r2SCAN gives Ag2 F7 Zn2 (space group P-1) an effective density of valence states at 300 K of 2.4e+20 per cm³, a distance to the next valence band of its spin of 0.51 eV and a distance to the valence top of the other spin of 0.38 eV.

r²SCAN+U+rVV10 gives Br7 Cs3 Mo1 (space group Cm) an effective density of valence states at 300 K of 7.7e+19 per cm³, a distance to the next valence band of its spin of 0.13 eV and a distance to the valence top of the other spin of 0.25 eV.

r2SCAN predicts that Ba3MgIrO6 (space group R-3c) has an effective density of valence states at 300 K of 8.1e+19 per cm³, a distance to the next valence band of its spin of 0.12 eV and a distance to the valence top of the other spin of 0.21 eV.

r²SCAN+U+rVV10 predicts that CsYFeCl6 (space group C2) has an effective density of valence states at 300 K of 1.2e+21 per cm³, a distance to the next valence band of its spin of 1.37 eV and a distance to the valence top of the other spin of 0.83 eV.

r²SCAN+U predicts that NiTi2O2(PO4)2 (space group P21/c) has an effective density of valence states at 300 K of 5.5e+20 per cm³, a distance to the next valence band of its spin of 0.00 eV and a distance to the valence top of the other spin of 0.16 eV.

r²SCAN+rVV10 gives Eu2 I2 Se1 (space group R-3m) an effective density of valence states at 300 K of 3.3e+20 per cm³, a distance to the next valence band of its spin of 0.00 eV and a distance to the valence top of the other spin of 2.53 eV.

r2SCAN predicts that Ca1 O12 Pu3 Rb4 (space group Im-3m) has an effective density of valence states at 300 K of 3.4e+19 per cm³, a distance to the next valence band of its spin of 0.27 eV and a distance to the valence top of the other spin of 1.28 eV.

r²SCAN+U predicts that Co1 Cr1 Cs1 F6 (space group C2/m) has an effective density of valence states at 300 K of 9.5e+20 per cm³, a distance to the next valence band of its spin of 0.00 eV and a distance to the valence top of the other spin of 0.46 eV.

r2SCAN predicts that F6 Hg1 K1 Pd1 (space group C2) has an effective density of valence states at 300 K of 1.9e+21 per cm³, a distance to the next valence band of its spin of 1.06 eV and a distance to the valence top of the other spin of 0.93 eV.

r2SCAN predicts that Mg1 O6 Rh2 Ru1 (space group R3) has an effective density of valence states at 300 K of 3.2e+20 per cm³, a distance to the next valence band of its spin of 0.51 eV and a distance to the valence top of the other spin of 0.28 eV.

r2SCAN predicts that Fr4 O5 Tc1 (space group I4) has an effective density of valence states at 300 K of 2.7e+20 per cm³, a distance to the next valence band of its spin of 1.74 eV and a distance to the valence top of the other spin of 1.50 eV.

r²SCAN+rVV10 predicts that Ag1 Gd1 I6 Tl2 (space group P-3) has an effective density of valence states at 300 K of 1e+20 per cm³, a distance to the next valence band of its spin of 0.13 eV and a distance to the valence top of the other spin of 0.03 eV.

r²SCAN+U gives Cr1 O3 V1 (space group P1) an effective density of valence states at 300 K of 3.8e+20 per cm³, a distance to the next valence band of its spin of 0.06 eV and a distance to the valence top of the other spin of 0.16 eV.

r²SCAN+U+rVV10 predicts that Ag1 Cr1 F6 (space group P-1) has an effective density of valence states at 300 K of 3.1e+20 per cm³, a distance to the next valence band of its spin of 0.18 eV and a distance to the valence top of the other spin of 0.41 eV.

r²SCAN+U gives Ba2 H6 Mn1 O16 P4 (space group P2_1/c) an effective density of valence states at 300 K of 7.9e+20 per cm³, a distance to the next valence band of its spin of 0.00 eV and a distance to the valence top of the other spin of 1.31 eV.

r²SCAN+U gives B4 Mn3 O12 Y1 (space group R3) an effective density of valence states at 300 K of 4.1e+20 per cm³, a distance to the next valence band of its spin of 0.05 eV and a distance to the valence top of the other spin of 1.09 eV.

r²SCAN+rVV10 gives Na3 Pu2 Sb1 Se6 (space group C2/m) an effective density of valence states at 300 K of 1e+20 per cm³, a distance to the next valence band of its spin of 0.00 eV and a distance to the valence top of the other spin of 0.71 eV.

r2SCAN predicts that I6 Nb1 O18 Rb2 (space group R-3) has an effective density of valence states at 300 K of 5.6e+20 per cm³, a distance to the next valence band of its spin of 2.87 eV and a distance to the valence top of the other spin of 2.90 eV.

r²SCAN+U gives La5 O15 Ti4 (space group P2_1/c) an effective density of valence states at 300 K of 5.4e+19 per cm³ and a distance to the next valence band of its spin of 0.00 eV.

r²SCAN+U+rVV10 gives Cl8 Cs1 Mn2 Pb1 (space group P-3) an effective density of valence states at 300 K of 3.6e+20 per cm³, a distance to the next valence band of its spin of 0.00 eV and a distance to the valence top of the other spin of 0.23 eV.

r²SCAN+U gives La1 Mn1 O6 Te1 (space group C2/c) an effective density of valence states at 300 K of 1e+20 per cm³, a distance to the next valence band of its spin of 0.00 eV and a distance to the valence top of the other spin of 1.69 eV.

r2SCAN gives Cd3PuO6 (space group R-3) an effective density of valence states at 300 K of 1e+21 per cm³, a distance to the next valence band of its spin of 0.00 eV and a distance to the valence top of the other spin of 0.65 eV.

r²SCAN+U gives Fr3VCl6·4H2O (space group Immm) an effective density of valence states at 300 K of 5.1e+20 per cm³, a distance to the next valence band of its spin of 0.00 eV and a distance to the valence top of the other spin of 0.80 eV.

r²SCAN+U gives inverse spinel Co2TiO4 (space group Imma) an effective density of valence states at 300 K of 1.5e+19 per cm³, a distance to the next valence band of its spin of 0.58 eV and a distance to the valence top of the other spin of 0.40 eV.

r²SCAN+rVV10 predicts that Ge1 K1 Pu1 S3 (space group P2_1/m) has an effective density of valence states at 300 K of 7.9e+20 per cm³, a distance to the next valence band of its spin of 0.00 eV and a distance to the valence top of the other spin of 0.74 eV.

r²SCAN+U gives F7 Li3 W1 (space group R3m) an effective density of valence states at 300 K of 2.4e+21 per cm³, a distance to the next valence band of its spin of 0.00 eV and a distance to the valence top of the other spin of 2.91 eV.

r²SCAN+U predicts that Cs2 F6 Ge1 V1 (space group Fm-3m) has an effective density of valence states at 300 K of 3.6e+21 per cm³, a distance to the next valence band of its spin of 0.00 eV and a distance to the valence top of the other spin of 2.61 eV.

r2SCAN predicts that B6 Bi3 O14 (space group P1) has an effective density of valence states at 300 K of 1.8e+20 per cm³, a distance to the next valence band of its spin of 0.23 eV and a distance to the valence top of the other spin of 0.01 eV.

r²SCAN+U predicts that Sc2CrSbO8 (space group Cmmm) has an effective density of valence states at 300 K of 3.5e+19 per cm³, a distance to the next valence band of its spin of 0.50 eV and a distance to the valence top of the other spin of 0.11 eV.

r²SCAN+rVV10 predicts that C10H10Cl2CoN2O2 (space group C2/c) has an effective density of valence states at 300 K of 6.3e+20 per cm³, a distance to the next valence band of its spin of 0.00 eV and a distance to the valence top of the other spin of 0.91 eV.

r2SCAN gives Ga2 Ge1 S24 V12 (space group Imm2) an effective density of valence states at 300 K of 1.4e+20 per cm³, a distance to the next valence band of its spin of 0.00 eV and a distance to the valence top of the other spin of 0.24 eV.

r²SCAN+U predicts that Ag1 F6 Mo1 (space group P-1) has an effective density of valence states at 300 K of 9.2e+19 per cm³, a distance to the next valence band of its spin of 0.60 eV and a distance to the valence top of the other spin of 0.49 eV.